monoclinic HfO2 [P2_1/c], W_Hf-Sn_Hf complex, charge -1, spin 1/2, about C1 symmetry, nucleus: O with 3 Hf at 2.12 to 2.19 Å and 1 Sn at 2.33 Å, 5.57 Å from the atom with the most spin by r²SCAN on HSE06 geometries (remark: this charge is never the stable one; may be spin-contaminated; in a test radical the isotropic part was over 25% off the all-electron value) → isotropic ¹⁷O hyperfine coupling a 90.7 MHz, axial ¹⁷O hyperfine coupling b (A∥ = a + 2b) 9.95 MHz
isolated Pb adatom on Pt(100) by RPBE (remark: the same calculation in r2SCAN+rVV10 missed its lab check on barriers) → hopping diffusion barrier in the easiest direction 0.532 eV, barrier for exchange with a surface atom 0.826 eV
amorphous SiO2 with 4.1 OH/nm², reaction O-H* + O-SnBr3* → (O)2SnBr2* + HBr (later ligand exchange; following O-H* + SnBr4 → O-SnBr3* + HBr; the grafted Sn is bonded to one O of the surface), surface supercell of 1.45 nm² by ωB97M-V//r²SCAN+rVV10 (remark: not checked against measurements; one patch of a glass that a learned potential made) → reaction energy (to the separated products) 1.24 eV, reaction energy (to the adsorbed products, before desorption) 0.87 eV, desorption energy of the gaseous product 0.37 eV
amorphous Ga-Zn mixed oxide with a molar Ga-to-Zn ratio of 2:1, Zn atom (bonded to 4 O at 1.93 to 2.11 Å), defect-free quenched configuration #8 by r2SCAN meta-GGA (remark: such values missed their lab check; a learned potential made the glass) → quadrupole coupling C_Q of ⁶⁷Zn 20.4 MHz, field-gradient asymmetry η 0.25
step RuCl2(CO)3* + B* → RuCl(CO)3* + BCl* on Ru(0001) with a preadsorbed B coverage of 23.9 nm⁻², A = 1.59 nm² by rev-vdW-DF2 (remark: this method missed its lab check on clean surfaces' barriers; the barrier may be too high, as the path starts above the reactants' lowest state; the surface itself rearranges; the layer rearranges into a higher form than its reference, and a lower one may exist; the search may have missed a lower arrangement of the layer; the clean surface's cell may differ in width) → energy of the transition state less that on the clean surface, both relative to the gas 3.25 eV
a free-standing (101) film of 6 cation layers cut from tetragonal (P42/nmc) ZrO2, indexed on a 3.6 × 3.6 × 5.2 Å cell, bare, doped with 2 Al for Zr and 1 O vacancy per 45 Å² cell, dopants in the second cation layer by r²SCAN+rVV10 (remark: not checked against measurements) → mean change on doping in the bond vectors of cation layer 1 (counted from the face near the dopants) 0.59 Å, mean change on doping in the bond vectors of cation layer 2 (counted from the face near the dopants) 0.62 Å, mean change on doping in the bond vectors of cation layer 3 (counted from the face near the dopants) 0.15 Å, mean change on doping in the bond vectors of cation layer 4 (counted from the face near the dopants) 0.03 Å, mean change on doping in the bond vectors of cation layer 5 (counted from the face near the dopants) 0.02 Å, mean change on doping in the bond vectors of cation layer 6 (counted from the face near the dopants) 0.06 Å
Ta2N [P-31m], C bound to the Ta vacancy, C with 5 Ta neighbours, host N displaced off lattice sites, vacancy formation included, C from diamond, removed Ta referenced to the pure element by RPBE on rescaled r²SCAN geometries (remark: not checked against measurements) → solution energy (without zero-point energy) 1.78 eV
Ga_Si near the interface of the Si3N4-capped polar faces of Al0.25Ga0.75N, 2.8 Å into the amorphous Si3N4 from interface 2, the N face, (000-1), of Al0.25Ga0.75N against Si3N4, at a site bonded to 4 N by HSE06 hybrid DFT (remark: one site in one model; one charge is only metastable; the glass itself may hold the carrier; not converged with the cell's size; this method missed its lab check; includes rebonding) → vertical level above valence band of Al0.25Ga0.75N (charge -3 to -2) 2.36 eV, relaxation energy after the vertical transition (charge -3 to -2) 1.92 eV, mass-weighted displacement ΔQ between the charge states (-2/-3) 7.8 amu^½ Å
bare Ir(111), Cl atom (bonded to W; Cl-W 2.31 Å) of intact adsorbed WCl6, coverage 0.98 per nm² by r²SCAN+rVV10 (remark: at best metastable, as a reacted form is lower) → height above the adsorbate-free surface's top heavy atom 3.2 Å
Si(100)-(2×1):H with H–Si–Si–H dimers, C atom (in C9H17N2Zr; bonded to 3 H and N; one of 4 alike) of the adsorbed product of the step Si-H* + ZrCp(NMe2)3 → Si-Zr(C5H5)(NMe2)2* + HNMe2, 0.85 nm⁻² coverage by HSE06 ΔSCF on r²SCAN+rVV10 geometries (remark: its lab check passed, but had no case like this; the product may have lower forms) → core-level C 1s binding energy (from the vacuum level of the adsorbate-free surface, calibrated to one measured line) 290.56 eV
La2O3(0001) (hexagonal, hydroxylated, 10.0 OH/nm²), N atom (in C6H6N; bonded to H and C, and to 2 La of the surface) of the adsorbed product of the step OH* + aniline → NHPh* + H2O, 0.83 nm⁻² coverage by r²SCAN on r²SCAN+rVV10 geometries (remark: one of several forms of this termination; the surface is metastable, as it has a lower form; the product may have lower forms) → Bader charge of N (ground state) -1.40 e
Ti_Co defect 1.9 Å beneath the Co/Si-terminated (110) surface of CoSi2, off-site relaxation of Ti by r²SCAN+rVV10 on rescaled rev-vdW-DF2 geometries (remark: the same calculation in rev-vdW-DF2 missed its lab check on pure metals; metastable, as the impurity lies lower away from the site; reference state: metastable, as the impurity lies lower away from the site) → segregation energy (from the like site 3.8 Å deep, negative if this site is favored) -0.80 eV
the aqueous cleavage of the Si-O bond of SiF3-OSi(OH)3 (a cluster model of SiO2) by water, 4 further explicit waters, in pure water, associative path by ωB97M-V/SMD//B3LYP-D4 (remark: this method missed its lab check) → Gibbs energy barrier at 25 °C (largest rise from the reactants or any minimum reached first) 35.1 kJ/mol, log10 of the Eyring rate per bond in s⁻¹ (25 °C, in pure water) 6.6
Al at the Σ9 (114)[1-10] symmetric tilt grain boundary in bcc W, substituting for W 1.3 Å from the boundary plane, one solute atom per 0.85 nm² by r2SCAN meta-GGA (remark: this method missed its lab check) → segregation energy from a substitutional site in bulk W (negative if bound) -0.11 eV
wurtzite GaN co-doped with Ca (8.33% of cation sites) and Zr (8.33% of cation sites), uniform switching path through layered-hexagonal, (0001) film, ε_biax = 0%, one quasirandom Ga40Ca4Zr4N48 cell by HSE06 on r²SCAN+rVV10 geometries (remark: not checked against measurements) → switching barrier 439.2 meV per formula unit
4H-SiC, H_i-P_C complex, hexagonal C site, spin moment 0 μB in charge state +2 and 1 μB in charge state +1, metastable in charge state +2 by DD-r²SCAN (remark: one charge is never the lowest (negative U); the pair isn't bound at some charges) → mass-weighted displacement ΔQ between the charge states (+2/+1) 2.26 amu^½ Å, largest displacement of an atom between the charge states (+2/+1) 1.38 Å